4H-SiC, point defect Cd(Si), 4H polytype, hexagonal (h) Si site, charge -2, no free-carrier scattering, 1e20 defects/cm³, averaged over directions
functional: r2SCAN + T-matrix and Boltzmann transport
remark: this method missed its lab check on dopants that give free carriers; the defect's scattering is probably a little low
κL (300 K, boundary MFP 20 nm): 25.3 W/(m·K)
κL (300 K, boundary MFP 100 nm): 53.8 W/(m·K)
κL (300 K, boundary MFP 1000 nm): 86.2 W/(m·K)